Compound  Space group  Case  Functional  Formation energy [eV/atom]
LaMg2Ni  Cmcm  -  r2SCAN  -0.21
Ba₂RhTaO₆  Fm3̄m  -  r2SCAN  -2.73
Pd₆As₂P  P6̄2m  -  r2SCAN  -0.40
defect chalcopyrite CdGa2S4  I-4  -  PBEsol  -0.70
Na₃BO₃  P6₃/m  -  r2SCAN  -2.11
CsPt₅GaSb₂  P4/mmm  -  r2SCAN+rVV10  -0.53
LaZrNb₈  P4/nmm  -  PBE  0.04
BiSb₃Se₆  Pmc2₁  -  r2SCAN+rVV10  -0.32
LaRe3B2  P6/mmm  -  PBE  -0.06
ZrAgAu  I4mm  -  r2SCAN  -0.36
NbTeSe₄  Cmc2₁  -  optB86b-vdW  -0.42
PrCuAl3  I4mm  -  r2SCAN  -0.51
YTa₆Ru₃  P4/mmm  -  r2SCAN  -0.33
ScPdAu₂  I4/mmm  -  r2SCAN  -0.76
TmCu2In  Fm-3m  -  r2SCAN  -0.38
TlPbErO₃  Pnma  -  r2SCAN  -2.19
Na₈SnO₆  R3̄  -  r2SCAN+rVV10  -1.57
NiGe  P6/mmm  ISPIN = 1  r2SCAN  -0.21
LaGaBr₄Cl₂  P2  -  HSE06  -1.65
Rb₂NaVO₄  P2₁/m  -  r2SCAN  -2.38
Rb₂GeSe₃  C2/m  -  r2SCAN+rVV10  -1.03
MoIrPd₂  P2/m  -  r2SCAN  -0.16
Rb₂CaHf₁₁N₁₆  P2₁/c  -  r2SCAN  -1.73
ZrPtZn2  Fm-3m  -  r2SCAN  -0.59
Nb5CuSn3  P63/mcm  -  BEEF-vdW  -0.10
Y₃Ni₂In  Amm2  -  PBE  -0.45
TiNb₃S₆  P6₃22  -  LDA  -1.42
ZrGeAs  P4/nmm  -  r2SCAN+rVV10  -0.85
Pa3Sb  Pm-3m  -  PBE  -0.36
SrIr₂Ge₂  I4/mmm  -  r2SCAN  -0.72
BaInSiH  R3̄m  -  r2SCAN+rVV10  -0.40
Ca₂PN₃  Cmce  -  r2SCAN  -1.33